DFT results

stannite Cu2CdSnS4 [I-42m] / HSE06 + SOC / Seebeck tensor component Saa at 600 K without doping -552 μV/K / Seebeck tensor component Saa at 900 K without doping -338 μV/K / thermoelectric power of the undoped crystal parallel to the c axis at 600 K -622 μV/K / thermoelectric power of the undoped crystal parallel to the c axis at 900 K -403 μV/K
Fe2Co3Ge [P-3m1] / r²SCAN / net magnetic moment μ 1.83 μB per atom
Ba2CuAu [Pmc21] / r²SCAN / λe-ph 0.35 / relative contribution of the three lowest phonon branches to λ 22 % / SC transition temperature (Tc) 0.00 K / superconducting Tc from anisotropic theory 0.00 K / γ (with electron-phonon mass enhancement) 8.3 mJ/(K² mol of formula units) / N(EF) for both spins 0.65 per eV per atom
SnS (tin monosulfide) [P-1] / r2SCAN+rVV10 (remark: without LO-TO splitting) / highest Γ-point phonon frequency 255 cm⁻¹
α-lithium amidoborane, negative charge carriers (e⁻) / HSE06 + SOC / 900 K Seebeck coefficient when doped to 1e+18 carriers per cubic centimeter -570 μV/K / 900 K Seebeck coefficient when doped to 1e+19 carriers per cubic centimeter -373 μV/K / 900 K Seebeck coefficient when doped to 1e+20 carriers per cubic centimeter -186 μV/K
β-lithium aluminum hydride / r2SCAN+rVV10 / Li root mean square displacement (1D RMSD) at 0 K 0.112 Å / Al root mean square displacement (1D RMSD) at 0 K 0.064 Å / H root mean square displacement (1D RMSD) at 0 K 0.145 Å
C14H20Cl2N2Na2O7S2 [C2] / r2SCAN+rVV10 and r2SCAN / position of the strongest Raman peak 60 cm⁻¹ / percentage contribution of the strongest mode to the total integrated Raman intensity 9 / absolute Raman efficiency of the dominant peak 99 ×10⁻⁹ per cm per sr / Raman efficiency summed over all modes 1100 ×10⁻⁹ per cm per sr / isotropic average of the electronic dielectric tensor 2.72
Ag3Sn2Ge3P6 [I-43m], electrons / r2SCAN + SOC (remark: The undoped crystal's own electrons and holes change the coefficient by 10 μV/K or more up to 10¹⁸ per cm³ at 300 K, up to 10¹⁹ at 600 K and up to 10²⁰ at 900 K, and the second set's often at heavier doping and lower temperature too. Those values hang on the gap, and on giving electrons and holes the same relaxation time. r2SCAN usually makes a gap too narrow. HSE06 gives these bands a gap of 0.49 eV) / 300 K Seebeck coefficient when doped to 1e+18 carriers per cubic centimeter -442 μV/K / 300 K Seebeck coefficient when doped to 1e+19 carriers per cubic centimeter -260 μV/K / 300 K Seebeck coefficient when doped to 1e+20 carriers per cubic centimeter -102 μV/K / 300 K Seebeck coefficient when doped to 1e+21 carriers per cubic centimeter -40 μV/K
thortveitite-type Cd2As2O7 [C2/m] / r²SCAN (remark: has imaginary modes) / high-frequency dielectric constant ε∞ 3.42 / refractive index 1.85 / birefringence Δn 0.047 / sub-gap reflectivity R 0.089 / optical polarizability 16.1 Å³ per formula unit / highest polar LO phonon frequency 990 cm⁻¹
pyrochlore bismuth stannate [Fd-3m] / r²SCAN / volumetric elastic modulus 176 GPa
TbCuS2 [P21/c] / r²SCAN / upper limit of the phonon spectrum 329 cm⁻¹ / ωLO,max at Γ 329 cm⁻¹ / average phonon wavenumber 180 cm⁻¹ / first-moment Debye temperature 345 K / widest phononic band gap 15 cm⁻¹ / energy of zero-point lattice vibrations 33.5 meV atom⁻¹
SrCaZnP2 [Cmc21] / r2SCAN + SOC (remark: The undoped crystal's own electrons and holes change the coefficient by 10 μV/K or more up to 10¹⁸ per cm³ at 600 K and up to 10¹⁹ at 900 K, and the second set's often at heavier doping and lower temperature too. Those values hang on the gap, and on giving electrons and holes the same relaxation time. r2SCAN usually makes a gap too narrow. HSE06 gives these bands a gap of 0.99 eV) / number density of carriers of each sign without doping at 300 K 1.7e+14 cm^-3 / number density of carriers of each sign without doping at 600 K 1.7e+17 cm^-3 / number density of carriers of each sign without doping at 900 K 2.2e+18 cm^-3
SrLaPd4In2 [P-6m2] / r²SCAN / a-axis plasma energy 5.6 eV / c-axis plasma frequency 3.4 eV
Mg31ZnO32 [Pm-3m] / r²SCAN / upper limit of the phonon spectrum 715 cm⁻¹ / ωLO,max at Γ 715 cm⁻¹ / average phonon wavenumber 398 cm⁻¹ / first-moment Debye temperature 763 K / widest phononic band gap 0 cm⁻¹ / energy of zero-point lattice vibrations 73.9 meV atom⁻¹
ZnCoF6 [R-3], at 300 K / r2SCAN+U / phonon frequency below which 50% of the heat is carried for a grain size of 100 nm 71 cm⁻¹ / phonon frequency below which 90% of the heat is carried for a grain size of 100 nm 159 cm⁻¹
Li3Sr2TaN4 [Pnnm], at T = 300 K / r²SCAN / phonon thermal conductivity (κph) 2.2 W/(m·K) / kL (no isotope scattering) 2.2 W/(m·K) / κph with boundary scattering for 100 nm grains 1.6 W/(m·K) / phononic thermal diffusivity 0.91 mm²/s / volumetric specific heat at constant volume 2.37 MJ/(m³ K) / mode-heat-capacity-weighted average anharmonic linewidth as a percentage of frequency 3.7